N12 gives rhombohedral Ag1 Ga1 Zn2 [R3m] a formation energy from the elements of 0.0 eV atom⁻¹. PET-OMat-S (machine-learned potential) gives monoclinic As1 Ba1 Bi1 Sb1 [Cm] a formation energy from the elements of -0.5 eV atom⁻¹. PET-OMat-S (machine-learned potential) gives tetragonal ordered CsSrP0.5As0.5 [P4mm] a cell volume per atom of 41 A^3/atom. GLLB-SC gives tetragonal hafnia (+1.5% (110) biaxial strain) a theoretical band gap Eg of 7.9 eV. In experiments on unstrained HfO2 (phase not stated), the band gap is 5.5 eV. GFN1-xTB (tight binding) gives TiN [P63/mmc] (started as NiAs type) an energy difference ΔE vs. the rock salt (B1) structure of 141.3 meV/atom. DFT-r2SCAN predicts that orthorhombic TiSiO4 (titanium orthosilicate) [Cmmm] (remark: doubtful) has an orientation-averaged phonon thermal conductivity at 300 K of 25.93 W/(m·K) and a mean κ_lat of the monoisotopic crystal at T = 300 K of 26.15 W/(m·K). DFT-r2SCAN gives trigonal O6 Pt1 Sr1 W1 [P312] a theoretical lowest direct band-gap energy E_dir of 2.283 eV. DFT-r2SCAN gives monoclinic Cd1 N6 [C2] (+2.4% uniaxial strain parallel to [100]) a lattice parameter a of 14.27 angstrom, a cell length b of 5.401 angstrom, a c of 5.443 angstrom, a mass per unit volume of 3.204 g/cm^3, an average nearest-neighbor distance ⟨dNN⟩ of 1.318 angstrom and a shortest N–X distance (X in the first shell) of 1.146 angstrom. In experiments on unstrained Cd1 N6 (phase not stated), the density is 3.24 g/cm³ (orthorhombic). DFT-r2SCAN gives Nb2W5 [R-3m] an electron-phonon resistivity at 300 K of 5 uOhm cm. DFT-r2SCAN gives trigonal Al1 Co2 Si2 [P-3m1] (+1% (0001) biaxial strain) a lattice parameter a of 3.932 angstrom, a c of 4.561 angstrom, a mass per unit volume of 5.464 g/cm^3, an average nearest-neighbor distance ⟨dNN⟩ of 2.271 angstrom, a shortest Al–X distance (X in the first shell) of 2.386 angstrom and a maximum distance from Al to its first-shell neighbors of 2.386 angstrom. DFT-PBEsol predicts that hexagonal zirconium monoxide (sheared by +3.6% between the [0001] and [1-100] axes) has a lowest ω_opt(Γ) (< 0 if imaginary) of 188.2 cm-1. PET-OMAD-S (machine-learned potential) predicts that trigonal Ag2 Sr1 Zn2 Zr1 [P-3m1] has a lowest ω_opt(Γ) (< 0 if imaginary) of 70.86 cm-1. DFT (LDA) predicts that tetragonal F4 Hg1 Sr1 [P4/mmm] has a formation energy from the elements of -2.9 eV atom⁻¹. DFT-r2SCAN gives AgCuAsO4 [I-4] (+1.5% shear strain between [100] and [001]) a largest atomic spin magnetic moment of 0.660 μB, an E(ε) − E(0) of 0.207 meV/atom and a shear stress τ of 0.328 GPa. vdW-DF3-opt2 gives Na2Ga2S3Se [R3m] (on the lattice of In2Ga2S3Se) a theoretical band gap Eg of 0.0 eV. DFT (LDA) gives tetragonal Pt1 Ta1 [P4/nmm] a formation energy from the elements of -0.6 eV atom⁻¹.